crystal  symmetry  system  functional  remark  result
single Mn adatom at a close-packed step on vicinal V(110)  -  -  transition-state theory on RPBE with PBEsol's prefactor  the same calculation in r2SCAN+rVV10 missed its lab check on barriers; functionals disagree on its spin  rate per path of hopping along the step's foot (25 °C) 1.1e+09 s⁻¹; rate per path of hopping along the step's foot (100 °C) 5.9e+09 s⁻¹; rate per path of hopping along the step's foot (250 °C) 3.9e+10 s⁻¹; rate per path of hopping along the step's foot (400 °C) 1.1e+11 s⁻¹
amorphous indium gallium zinc oxide with an atomic ratio of In:Ga:Zn = 5:1:6  -  O atom (bonded to 3 In; 2.87 Å from the defect) at an O vacancy (charge +2; the missing O was bonded to 3 In and 1 Ga; nearest metals In at 2.4 Å, In at 2.5 Å, Ga at 2.6 Å, In at 2.8 Å and Zn at 3.4 Å)  r2SCAN meta-GGA  such values missed their lab check; a learned potential made the glass  quadrupole coupling C_Q of ¹⁷O -5.03 MHz; field-gradient asymmetry η 0.88
HfO2  Pca21  N on O's site next to N on O's site, charge +3, spin 1/2, on the O site with 3 Hf at a mean 2.10 Å and the O site with 4 Hf at a mean 2.18 Å, about C1 symmetry, nucleus: N with 1 N at 1.17 Å and 2 Hf at 2.21 to 2.24 Å, part of the defect, 1.17 Å from the atom with the most spin  HSE06 hybrid DFT  the electron may be partly the host's own  principal ¹⁴N hyperfine value (smallest in size) -17.4 MHz; principal ¹⁴N hyperfine value (middle in size) -20.5 MHz; principal ¹⁴N hyperfine value (largest in size) 38.0 MHz; core-polarization part of the isotropic ¹⁴N hyperfine coupling -16.7 MHz
β-Si3N4(0001) with 6.0 NH2 and 6.0 NH per nm²  -  C atom (in C12H30HfN3; bonded to 2 H, N and C; one of 6 alike) of the adsorbed product of the step N-H* + Hf(NEt2)4 → N-Hf(NEt2)3* + HNEt2, coverage 0.67 per nm²  PBEsol ΔSCF on r²SCAN+rVV10 geometries  not checked against measurements; the product may have lower forms  core-level C 1s binding-energy shift (relative to C bonded to 2 H, N and C in gaseous Hf(NEt2)4, a mean over 8 such atoms) -1.26 eV
TaP  I4_1md  unsupported 0.57-nm-thick nanosheet with (001) faces, made, 4 atomic layers, unlike faces with the top one Ta-terminated, with 9 Cl atoms/nm² adsorbed in an ordered layer on the top face  r2SCAN meta-GGA  -  density of states at the Fermi level (per atom of the conductor) 0.537 states/(eV atom)
amorphous indium gallium zinc oxide with an atomic ratio of In:Ga:Zn = 1:2:1  -  O atom (bonded to 1 In, 1 Ga and 1 Zn; 3.09 Å from the defect) at an O vacancy holding one H (charge -1; as H on metal; the missing O was bonded to 2 In, 1 Ga and 1 Zn; nearest metals Zn at 1.9 Å, In at 2.3 Å, In at 2.3 Å, Ga at 2.5 Å and In at 3.4 Å)  HSE06 on r²SCAN geometries  such values missed their lab check; a learned potential made the glass; it may ionize in a larger cell; metals trap two of the electrons, and in HSE06 such forms are almost never as stable as charge +1  quadrupole coupling C_Q of ¹⁷O 2.90 MHz
VN  P-6m2  silver hopping between interstitial positions  PBEsol on r²SCAN geometries  not checked against measurements; a lower path may be missing  migration barrier (in all three dimensions) 1.44 eV; solution energy at the highest saddle (against bulk Ag) 16.60 eV; migration barrier as a true interstitial, never resting on a host atom's site 1.46 eV
C on Hf's site near the interface of monoclinic HfO2(001) on amorphous SiO2  -  0.4 Å into the monoclinic HfO2 from interface 2, at a site bonded to 7 O  TASK  one site in one model; includes a wider rearrangement of the stack; its depth differs with its charge; the same calculation in HSE06 missed its lab check  effective correlation energy U (charge -1) -2.79 eV
(110)-oriented germanium with hydrogen surface termination outside the reaction site  -  band of the symmetric B-H stretch of BH2 bonded to Ge (one mode per cell) at the reacting site after the step BH3(g) → BH2* + H* (at two bonded surface atoms (bare Ge and bare Ge)), 1.4 nm² cell  rev-vdW-DF2  the product may have lower forms  harmonic wavenumber 2515 cm-1
the reaction CpH* → (Cp)* + H* on Mo/Si-terminated tetragonal MoSi2(110)  -  -  optB88-vdW//rev-vdW-DF2  not checked against measurements  reaction energy (each species adsorbed separately) 0.40 eV
4H-SiC  -  complex formed by the carbon self-interstitial and the carbon self-interstitial (C_i–C_i), 4H polytype, charge +1, Cs symmetry, local vibrational mode: the 2nd highest of 4, shared by the defect's C and C  HSE06 at r²SCAN's lattice  -  harmonic wavenumber 1343 cm-1
attack of OH⁻, accompanied by N(CH3)4⁺, that cleaves the Ge–Si bond of GeH(SiH3)2-SiH3 (a molecular model of SiGe) in water  -  3 further explicit waters, etchant at 1 mol/L, its parts already together, direct path with no adduct  ωB97M-V/C-PCM//B3LYP-D4  this method missed its lab check; the change with temperature is unreliable; ωB97M-V's barriers for Ge and SiGe are far above those from measured etch rates  log10 of the Eyring rate per bond in s⁻¹ (80 °C, 1 mol/L of preassociated etchant) -5.7